{"compound": "CuIn2Sn2", "space_group": "C2/c, #15", "method": "HISS", "DOS within ~0.4 eV of EF [states/eV per atom]": 0.352}
{"compound": "antiperovskite Co3ZnC", "system": "cadmium on the zinc site (CdZn), Cd doping level: 12.5%", "method": "DFT-PBEsol", "DOS within ~0.4 eV of EF [states/eV per atom]": 0.989, "spin polarization near the Fermi level [%]": -28.00, "M_tot per cell [μ_B]": 8.076, "highest spin moment of any atom [μ_B]": 0.372}
{"compound": "La2AuZn4Al3", "space_group": "P-4m2, #115", "system": "silicon on the aluminum site (SiAl) (5-fold site), 1 in every 12 substituted", "method": "DFT-HSE06", "DOS within ~0.4 eV of EF [states/eV per atom]": 0.369}
{"compound": "modified-fluorite RuO2", "system": "tungsten on the ruthenium site (WRu), 1 in every 8 substituted", "method": "DFT-HSE06", "DOS within ~0.4 eV of EF [states/eV per atom]": 0.309}
{"compound": "BaPd2Al5", "space_group": "Immm, #71", "system": "neutral barium vacancy (VBa), simulation box of 32 atoms", "method": "r2SCAN+SOC", "DOS within ~0.4 eV of EF [states/eV per atom]": 0.359}
{"compound": "TiCo4Pt", "space_group": "F-43m, #216", "system": "neutral platinum vacancy (VPt), simulation box of 24 atoms", "method": "TM", "remark": "doubtful", "DOS within ~0.4 eV of EF [states/eV per atom]": 1.089, "spin polarization near the Fermi level [%]": -59.53, "M_tot per cell [μ_B]": 22.31, "highest spin moment of any atom [μ_B]": 1.587}
{"compound": "MgZr2Ti", "space_group": "P4/mmm", "system": "neutral Zr-on-Ti antisite, 36-atom cell", "method": "DFT-HSE06", "DOS within ~0.4 eV of EF [states/eV per atom]": 0.656}
{"compound": "Sc4As3Se", "space_group": "Cmmm, #65", "method": "DFT-PBEsol", "DOS within ~0.4 eV of EF [states/eV per atom]": 0.264}
{"compound": "MgSn2", "space_group": "R32", "system": "In substituting for Mg, 1 in 8", "method": "DFT-r2SCAN", "remark": "doubtful", "DOS within ~0.4 eV of EF [states/eV per atom]": 0.408}
{"compound": "YHfNi2Al4", "space_group": "Amm2, #38", "system": "neutral antisite aluminum on the hafnium sublattice (AlHf), simulation box of 32 atoms", "method": "DFT-PBEsol", "DOS within ~0.4 eV of EF [states/eV per atom]": 0.378}
{"compound": "TiSb2P2", "space_group": "Amm2, #38", "method": "vdW-DF-cx", "DOS within ~0.4 eV of EF [states/eV per atom]": 0.470}
{"compound": "LaRuAsO", "space_group": "P4/nmm", "method": "BEEF-vdW", "DOS within ~0.4 eV of EF [states/eV per atom]": 0.329}
{"compound": "BaAu2Ga2", "space_group": "P4/nmm, #129", "system": "indium on the gallium site (InGa) (4-fold site), 1 in every 16 substituted", "method": "r2SCAN+SOC", "DOS within ~0.4 eV of EF [states/eV per atom]": 0.501}
{"compound": "Mo", "space_group": "Im-3m", "system": "Zr substituting for Mo, 1 in 32", "method": "DFT-r2SCAN", "DOS within ~0.4 eV of EF [states/eV per atom]": 0.592}
{"compound": "Ti2InN MAX phase", "system": "tin on the indium site (SnIn), 1 in every 8 substituted", "method": "DFT-HSE06", "DOS within ~0.4 eV of EF [states/eV per atom]": 0.365}
{"compound": "Ba5InSi2", "space_group": "Fmmm, #69", "system": "aluminum on the indium site (AlIn), 1 in every 4 substituted", "method": "DFT-PBEsol", "DOS within ~0.4 eV of EF [states/eV per atom]": 0.895}
{"compound": "VCo7", "space_group": "P-6m2, #187", "system": "neutral antisite vanadium on the cobalt sublattice (site 2 of 3), simulation box of 24 atoms", "method": "SOGGA", "remark": "doubtful", "DOS within ~0.4 eV of EF [states/eV per atom]": 1.178, "spin polarization near the Fermi level [%]": -22.37, "M_tot per cell [μ_B]": 18.17, "highest spin moment of any atom [μ_B]": 1.491}
{"compound": "VCuGa2", "space_group": "P4/mmm, #123", "system": "neutral antisite vanadium on the gallium sublattice, simulation box of 32 atoms", "method": "DFT-PBEsol", "DOS within ~0.4 eV of EF [states/eV per atom]": 0.486}
{"compound": "InSn3Se4", "space_group": "P4/mmm, #123", "method": "DFT-HSE06", "DOS within ~0.4 eV of EF [states/eV per atom]": 0.168}
{"compound": "ScTaCr4", "space_group": "F-43m", "system": "neutral Sc vacancy, 24-atom cell", "method": "DFT-PBEsol", "DOS within ~0.4 eV of EF [states/eV per atom]": 0.997}
{"compound": "MoRhP", "space_group": "Pnma, #62", "method": "DFT-PBEsol", "DOS within ~0.4 eV of EF [states/eV per atom]": 0.488}
{"compound": "NiAuSn6", "space_group": "C2/m, #12", "system": "arsenic on the tin site (AsSn) (site 3 of 4), 1 in every 24 substituted", "method": "DFT-r2SCAN", "DOS within ~0.4 eV of EF [states/eV per atom]": 0.449}
{"compound": "Ir3Rh5", "space_group": "Pmm2, #25", "system": "neutral iridium vacancy (VIr) (site 1 of 2), simulation box of 32 atoms", "method": "HSEsol", "DOS within ~0.4 eV of EF [states/eV per atom]": 0.869}
{"compound": "MgPt7Ge2Bi2", "space_group": "Fmmm, #69", "system": "antimony on the germanium site (SbGe), 1 in every 4 substituted", "method": "optB88-vdW", "DOS within ~0.4 eV of EF [states/eV per atom]": 0.518}